Formula & System & Functional & Remark & Result \\
\hline
bare Cu(111) & ordered monolayer of the alkyne C6H10 (R-C≡CH → RCC* + ½ H2, R = butyl) & r2SCAN+rVV10 on rev-vdW-DF2 geometries & not checked against measurements; a small difference, which magnifies errors & reaction energy per added molecule (on going from 3.64 to 4.55 per nm², negative if favourable) -0.7 eV; reaction energy per added molecule (on going from 4.55 to 5.21 per nm², negative if favourable) -1.5 eV \\
clean tantalum (110) surface & ordered monolayer of the thiol C10H5F17S (R-SH → RS* + ½ H2, R = 1H,1H,2H,2H-perfluorodecyl) & optB88-vdW on rev-vdW-DF2 geometries & not checked against measurements; a small difference, which magnifies errors & reaction energy per added molecule (on going from 2.61 to 3.26 per nm², negative if favourable) -4.5 eV; reaction energy per added molecule (on going from 3.26 to 3.72 per nm², negative if favourable) -3.1 eV \\
TiN(100) (clean surface) & inhibitor layer of benzotriazole (bound by benzotriazole → C6H4N3* + ½ H2), 1.78 nm² of surface per supercell & RPBE//r2SCAN+rVV10 & r2SCAN+rVV10 missed its lab check on layers' densities and losses; its electronic state is in doubt & reaction energy per added molecule (from 3.4 to 3.9 per nm²) 0.14 eV; reaction energy per added molecule (from 3.9 to 4.5 per nm²) 1.11 eV; reaction energy per added molecule (from 4.5 to 5 per nm²) 2.96 eV; reaction energy per added molecule (from 5 to 5.6 per nm²) 4.80 eV \\
Cu$_{2}$O(100) with 5.6 bridging OH per 100 Å² (model for the native oxide on copper) & inhibitor layer of acetic acid (bound by AcOH + OH* → C2H3O2* + H2O), 1.43 nm² of surface per supercell & r2SCAN+rVV10 & this method missed its lab check on layers' densities and losses & reaction energy per added molecule (from 0 to 0.7 per nm²) -0.24 eV; reaction energy per added molecule (from 0.7 to 1.4 per nm²) -0.23 eV; reaction energy per added molecule (from 1.4 to 2.1 per nm²) -0.30 eV; reaction energy per added molecule (from 2.1 to 2.8 per nm²) -0.21 eV; reaction energy per added molecule (from 2.8 to 3.5 per nm²) -0.29 eV; reaction energy per added molecule (from 3.5 to 4.2 per nm²) -0.25 eV \\
clean tungsten (110) surface & ordered monolayer of the alkyne C14H26 (R-C≡CH → RCC* + ½ H2, R = dodecyl) & optB88-vdW on rev-vdW-DF2 geometries & not checked against measurements; a small difference, which magnifies errors & reaction energy per added molecule (on going from 3.54 to 4.04 per nm², negative if favourable) -3.9 eV; reaction energy per added molecule (on going from 4.04 to 4.72 per nm², negative if favourable) -4.7 eV \\
pristine (-111) facet of monoclinic-phase ZrO$_{2}$ & ordered monolayer of the thiol C2H6S (R-SH → RS* + H*, R = ethyl, H* on a surface anion) & r2SCAN+rVV10 on rev-vdW-DF2 geometries & not checked against measurements; a small difference, which magnifies errors; at one density or more, protons moved, so the layer isn't quite the equation's product & reaction energy per added molecule (on going from 2.25 to 4.51 per nm², negative if favourable) -1.0 eV \\
bare Ru(0001) & inhibitor layer of butylamine (bound by BuNH2 → C4H10N* + ½ H2), 1.57 nm² cell & RPBE//r2SCAN+rVV10 & r2SCAN+rVV10 missed its lab check on layers' densities and losses & reaction energy per added molecule (from 0 to 0.6 per nm²) 0.30 eV; reaction energy per added molecule (from 0.6 to 1.3 per nm²) 0.49 eV; reaction energy per added molecule (from 1.3 to 1.9 per nm²) 0.86 eV; reaction energy per added molecule (from 1.9 to 2.5 per nm²) 1.17 eV; reaction energy per added molecule (from 2.5 to 3.2 per nm²) 1.68 eV \\
pristine (-111) facet of monoclinic-phase HfO$_{2}$ & ordered monolayer of the amine C8H19N (R-NH2 → RNH2*, R = octyl) & optB88-vdW on rev-vdW-DF2 geometries & not checked against measurements; a small difference, which magnifies errors & reaction energy per added molecule (on going from 2.29 to 4.58 per nm², negative if favourable) -1.6 eV \\
adsorbate-free GaN(10-10) & ordered monolayer of the thiol C12H26S (R-SH → RS* + H*, R = dodecyl, H* on a surface anion) & r2SCAN+rVV10 on rev-vdW-DF2 geometries & not checked against measurements; a small difference, which magnifies errors & reaction energy per added molecule (on going from 2.43 to 3.04 per nm², negative if favourable) -4.2 eV; reaction energy per added molecule (on going from 3.04 to 4.06 per nm², negative if favourable) -4.0 eV \\
clean molybdenum (110) surface & ordered monolayer of the amine C4H11N (R-NH2 → RNH2*, R = butyl) & rev-vdW-DF2 & not checked against measurements; a small difference, which magnifies errors & reaction energy per added molecule (on going from 3.58 to 4.09 per nm², negative if favourable) -0.6 eV; reaction energy per added molecule (on going from 4.09 to 4.77 per nm², negative if favourable) -1.3 eV \\
a-InGaZnO$_{4}$ with an OH site density of 6.9 sites/nm² & inhibitor layer of butanethiol (bound by BuSH + OH* → C4H9S* + H2O), 1.16 nm² of surface per supercell & optB88-vdW//r2SCAN+rVV10 & r2SCAN+rVV10 missed its lab check on layers' densities and losses; one patch of a glass that a learned potential made; the slab has a lower form & reaction energy per added molecule (from 5.2 to 6 per nm²) 0.08 eV \\
Si(111), with one H on each top Si atom & ordered monolayer of the alkyne C14H26 (Si-H* + R-C≡CH → Si-CH=CHR*, R = dodecyl) & r2SCAN+rVV10 on rev-vdW-DF2 geometries & not checked against measurements; a small difference, which magnifies errors & reaction energy per added molecule (on going from 3.13 to 3.91 per nm², negative if favourable) -3.5 eV; reaction energy per added molecule (on going from 3.91 to 5.21 per nm², negative if favourable) -1.2 eV \\
amorphous MoO$_{3}$ with an OH density of 4.1 nm⁻², as a model of native Mo oxide & inhibitor layer of aniline (bound by aniline + OH* → C6H6N* + H2O), 1.46 nm² of surface per supercell & rev-vdW-DF2//r2SCAN+rVV10 & r2SCAN+rVV10 missed its lab check on layers' densities and losses; one patch of a glass that a learned potential made; this layer may not form & reaction energy per added molecule (from 0 to 0.7 per nm²) -0.10 eV; reaction energy per added molecule (from 0.7 to 1.4 per nm²) 0.21 eV; reaction energy per added molecule (from 1.4 to 2 per nm²) 0.01 eV; reaction energy per added molecule (from 2 to 2.7 per nm²) 0.06 eV; reaction energy per added molecule (from 2.7 to 3.4 per nm²) 0.73 eV \\
bare rutile TiO2(110) & ordered monolayer of the thiol C12H26S (R-SH → RS* + H*, R = dodecyl, H* on a surface anion) & rev-vdW-DF2 & not checked against measurements; sensitive to the slab's thickness; a small difference, which magnifies errors; at one density or more, protons moved, so the layer isn't quite the equation's product & reaction energy per added molecule (on going from 2.61 to 3.49 per nm², negative if favourable) -1.8 eV \\
pristine (001) facet of monoclinic-phase WO$_{3}$ & ordered monolayer of the amine C12H27N (R-NH2 → RNH2*, R = dodecyl) & BEEF-vdW on rev-vdW-DF2 geometries & not checked against measurements; a small difference, which magnifies errors & reaction energy per added molecule (on going from 1.84 to 3.69 per nm², negative if favourable) -1.8 eV \\
clean iridium (111) surface & ordered monolayer of the phosphonic acid C8H19O3P (R-PO(OH)2 → RPO3H* + ½ H2, R = octyl) & BEEF-vdW on rev-vdW-DF2 geometries & not checked against measurements; a thicker slab probably binds a little more strongly; a small difference, which magnifies errors & reaction energy per added molecule (on going from 3.93 to 4.49 per nm², negative if favourable) -1.7 eV; reaction energy per added molecule (on going from 4.49 to 5.24 per nm², negative if favourable) 0.0 eV \\
a-Si$_{3}$N$_{4}$ with 4.3 NH$_{2}$/nm² and 4.3 NH/nm² & inhibitor layer of benzoic acid (bound by PhCOOH + NH2* → C7H5O2* + NH3), 1.16 nm² of surface per supercell & ωB97M-V//r2SCAN+rVV10 & r2SCAN+rVV10 missed its lab check on layers' densities and losses; one patch of a glass that a learned potential made; the slab has a lower form & reaction energy per added molecule (from 0 to 0.9 per nm²) -1.01 eV; reaction energy per added molecule (from 0.9 to 1.7 per nm²) -0.85 eV; reaction energy per added molecule (from 1.7 to 2.6 per nm²) -0.90 eV; reaction energy per added molecule (from 2.6 to 3.4 per nm²) -0.95 eV; reaction energy per added molecule (from 3.4 to 4.3 per nm²) -0.74 eV \\
clean cobalt (0001) surface & ordered monolayer of the phosphonic acid C11H25O3P (R-PO(OH)2 → RPO3H* + ½ H2, R = undecyl) & BEEF-vdW on rev-vdW-DF2 geometries & not checked against measurements; a small difference, which magnifies errors & reaction energy per added molecule (on going from 3.17 to 3.81 per nm², negative if favourable) -0.1 eV; reaction energy per added molecule (on going from 3.81 to 4.76 per nm², negative if favourable) -3.4 eV \\
a-SiO$_{2}$ with an OH site density of 4.1 sites/nm² & inhibitor layer of dichlorodimethylsilane (bound by SiMe2Cl2 + H* → SiC2H6Cl* + HCl), 1.45 nm² of surface per supercell & HSE06-D3(BJ)//r2SCAN+rVV10 & r2SCAN+rVV10 missed its lab check on layers' densities and losses; one patch of a glass that a learned potential made; the slab has a lower form; this layer may not form & reaction energy per added molecule (from 0 to 0.7 per nm²) -0.67 eV; reaction energy per added molecule (from 0.7 to 1.4 per nm²) -0.39 eV; reaction energy per added molecule (from 1.4 to 2.1 per nm²) -0.37 eV; reaction energy per added molecule (from 2.1 to 2.8 per nm²) -0.21 eV; reaction energy per added molecule (from 2.8 to 3.4 per nm²) 0.20 eV \\
a-Al$_{2}$O$_{3}$ with an OH site density of 7.2 sites/nm² & inhibitor layer of FC6H4NH2 (bound by FC6H4NH2 + OH* → C6H5NF* + H2O), 1.11 nm² of surface per supercell & ωB97M-V//r2SCAN+rVV10 & r2SCAN+rVV10 missed its lab check on layers' densities and losses; one patch of a glass that a learned potential made; the full layer is unfavourable at 200 °C and 100 Pa; the slab has a lower form & reaction energy per added molecule (from 2.7 to 3.6 per nm²) 0.15 eV; reaction energy per added molecule (from 3.6 to 4.5 per nm²) 0.42 eV \\